r2SCAN+rVV10 run on Y2CuO2Cl3 (space group P21/m) finished: magnetic moment = 0.0 μB per atom
DFT (r2SCAN) run on TmScS3 (space group R-3) (remark: 4f moments left out) finished: magnetic moment = 0.0 μB per atom
r2SCAN+rVV10 run on cubic CaSiO3 perovskite (space group Pm-3m) finished: magnetic moment = 0.0 μB per atom
DFT (r2SCAN) run on ZnSO4 (space group Cmcm) finished: magnetic moment = 0.0 μB per atom
DFT (r2SCAN) run on Rh6SiAsP (space group P3m1) finished: magnetic moment = 0.0 μB per atom
r2SCAN+rVV10 run on TlBiO2 (space group I-4) finished: magnetic moment = 0.0 μB per atom
r2SCAN+rVV10 run on Cs3Sc2I2Cl7 (space group C2/c) finished: magnetic moment = 0.0 μB per atom
r2SCAN+rVV10 run on K2HfTeO6 (space group Fm-3m) finished: magnetic moment = 0.0 μB per atom